Q: What does r²SCAN+rVV10 give for the (20-1) surface of Sc5AsTe5 (C2/m) (ending in Sc over 3 Te)?
A: The workfunction is 3.98 eV.

Q: What does r²SCAN+U+rVV10 give for NiCl2 (R-3m)?
A: The E_exf is 14.1 meV/Å², the E_exf is 49 meV/atom, the ionization potential (IP) of the isolated layer is 7.72 eV and the monolayer electron affinity is 4.53 eV.